First-principles data

Crystal & Space group & Case & Method & Remark & Result \\
\hline
amorphous mixed oxide of indium, gallium and zinc in the atomic proportions 1:3:2 & - & Ga atom (bonded to 4 O; 3.37 Å from the defect) at interstitial H (charge -1; as a hydroxyl; nearest metals Ga at 2.4 Å, Zn at 2.7 Å, Ga at 2.9 Å, In at 3.1 Å and In at 3.2 Å) & r2SCAN & such values missed their lab check; a learned potential made the glass; metals trap two of the electrons, and in HSE06 such forms are almost never as stable as charge +1; includes a lasting rearrangement of the glass & quadrupole coupling C_Q of ⁷¹Ga 12.2 MHz; field-gradient asymmetry η 0.25 \\
the reaction Ru(dmbd)(CO)3* → Ru(dmbd)(CO)2* + CO* on Ru(0001) precovered with 1.3 dmbd per nm² & - & 1.59 nm² cell, dmbd: 2,3-dimethylbutadiene & rev-vdW-DF2 & this method missed its lab check on clean surfaces' barriers & energy of the transition state relative to the gas-phase reactant -3.56 eV; energy of the transition state less that on the clean surface, both relative to the gas 0.00 eV \\
CH3N(CH2)CH2CH2N(CH3)CH3 loss from surface-bound Co(CH3N(CH2)CH2CH2N(CH3)CH3), with both fragments remaining adsorbed, on Co/Si-terminated CoSi(100) & - & - & RPBE//rev-vdW-DF2 & DFT didn't follow the whole path & activation barrier from the adsorbed reactant 2.08 eV \\
two H at a single O vacancy site in amorphous In Ga Zn oxide with In, Ga and Zn in the atomic ratio 5:1:3 & - & averaged over sites & DD-PBE0 + transition-state theory with r2SCAN prefactors & a learned potential made the glass; not checked against measurements; a larger cell would probably lower r2SCAN's barrier at most sites & log10 of the lowest-barrier hop's rate per second (charge 0, from two H on metals to H2, at 100 °C) -2.0; log10 of the lowest-barrier hop's rate per second (charge 0, from two H on metals to H2, at 250 °C) 2.4; log10 of the lowest-barrier hop's rate per second (charge 0, from two H on metals to H2, at 400 °C) 4.8 \\
fragmentation of vapor-phase SnCl3(OAc) on electron capture into a structurally rearranged SnCl2(OAc)⁻ ion and a neutral chlorine atom & - & - & PBE0-D3(BJ)//ωB97X-D3(BJ) & not checked against measurements & thermochemical threshold energy at 0 K -0.26 eV \\
gaseous TiCl4(PH3) & - & name: tetrachloro(phosphine)titanium & binary-encounter-Bethe (BEB) theory on Hartree-Fock orbitals with an ωB97M-V threshold & not checked against measurements; Hartree-Fock's electronic state may differ from DFT's & total electron-impact ionization cross section at 12 eV 0.279 Å²; total electron-impact ionization cross section at 15 eV 2.02 Å²; total electron-impact ionization cross section at 20 eV 6.91 Å²; total electron-impact ionization cross section at 30 eV 13.3 Å²; total electron-impact ionization cross section at 50 eV 18.4 Å²; total electron-impact ionization cross section at 70 eV 19.3 Å² \\
α-N4Si3 & - & interstitial arsenic atom & r2SCAN with HSE06 band edges & a lower state may be missing; such peaks were too low in GaN & emission peak if radiative (electron capture at charge +1) 2.00 eV \\
clean Ge(001)-(2×1) under +1.5% biaxial strain & - & reaction PH3(g) → PH2* + H* (dissociative adsorption) at the two atoms of one dimer (bare Ge and bare Ge), surface cell area 2.64 nm² & r2SCAN+rVV10 & - & zero-point correction to the activation barrier (from the adsorbed state) -0.11 eV; zero-point correction to the transition-state energy (relative to the separated reactants) -0.02 eV; zero-point correction to the adsorption energy before reaction 0.09 eV; zero-point correction to the reaction energy (from the separated reactants to the product) 0.04 eV \\
monoclinic O2Zr & P21/c & barium incorporated on the zirconium sublattice & HSE06 & - & distance from the Ba atom to its nearest neighbour, O (charge +2) 2.37 Å; displacement of the Ba atom from the lattice site (charge +2) 0.81 Å; distance from the Ba atom to its nearest neighbour, O (charge +1) 2.38 Å; displacement of the Ba atom from the lattice site (charge +1) 0.51 Å; distance from the Ba atom to its nearest neighbour, O (charge 0) 2.35 Å; displacement of the Ba atom from the lattice site (charge 0) 0.32 Å \\
BaOs2P2 & I4/mmm & r2SCAN lattice parameters and atomic positions & HSE06 + Boltzmann transport with a constant relaxation time & the same calculation in r2SCAN missed its lab check on Hall coefficients for a constant mean free path; so anisotropic that a polycrystal's value can lie far from the mean & ordinary weak-field Hall coefficient at 295 K (negative if electron-like) (field along a) 3.61 ×10⁻¹⁰ m³/C; ordinary weak-field Hall coefficient at 295 K (negative if electron-like) (field along c) -9.31 ×10⁻¹⁰ m³/C; ordinary weak-field Hall coefficient at 295 K (negative if electron-like) (averaged over directions) -0.695 ×10⁻¹⁰ m³/C \\
amorphous SiO2 with 4.1 OH per nm² & - & reaction Ru(tmm)(CO)3 → Ru(tmm)(CO)2* + CO (Ru(tmm)(CO)3 = tricarbonyl(trimethylenemethane)ruthenium) at a full inhibitor layer of butylphosphonic acid (bound by BuPO3H2 + OH* → PC4H10O3* + H2O; 3.4 per nm²), 1.45 nm² cell & r2SCAN+rVV10 & not checked against measurements; from a constrained structure, not a true saddle; one patch of a glass that a learned potential made; the slab has a lower form & transition-state energy (relative to the separated reactants) 3.02 eV; activation barrier (from the adsorbed state) 3.79 eV; shift of the transition-state energy by the inhibitor (inhibited less uninhibited surface, each at its best site) 1.99 eV \\
gaseous Zn(SiH3) & - & name: (silyl)zinc & ωB97M-V without VV10//ωB97X-D3(BJ) & - & dipole moment 0.66 D \\